DFT results

Ti3SiC2 (titanium silicon carbide) [P63/mmc], Pd diffusing by the vacancy mechanism, on the Si sublattice, in a pair with one Si vacancy
functional: optB86b-vdW on r2SCAN geometries
remark: the same calculation in r2SCAN missed its lab check
extrinsic diffusion activation energy (fixed vacancy concentration): 0.74 eV

a shorted capacitor of polar (Pca21) Hf0.5Zr0.5O2 (001) between Al(110) electrodes, 8 cation planes thick, ordered alloy, fcc Al strained to fit the film, abrupt single-domain model, polarization counted from cubic fluorite
functional: PBEsol with a finer k-mesh on r2SCAN+rVV10 geometries
remark: the same calculation in r2SCAN+rVV10 missed its lab check; the electrode is strained by up to 6.9%; an electrode reconstructed; includes any change in the interface's bonding
n-type SBH difference between polarization states (away from minus toward the electrode): -0.42 eV

amorphous HfO2 with 6.7 F per nm², F atom (bonded to Xe, and to Hf of the surface) of intact adsorbed XeF2, coverage 0.84 per nm²
functional: PBEsol ΔSCF on r2SCAN+rVV10 geometries
remark: not checked against measurements; one small patch, and a learned potential made the glass; the surface is metastable, as it has a lower form; at best metastable, as a reacted form is lower; less sure, as electrons probably drifted into a level that the hole pulls down
EB(F 1s) − EB(F 1s, F bonded to Xe in XeF2 gas): 0.23 eV

NiSi (nickel monosilicide) [Pnma], randomly distributed W_Ni substitutional defects, 6% of Ni sites, equivalent to 3.1 per 100 total lattice sites
functional: GGA-PBEsol
rms displacement u_rms of atoms from their lattice sites: 0.10 Å
largest principal strain against the perfect crystal at equal volume, in any cell, uncertain by up to 2 points: 2.8 %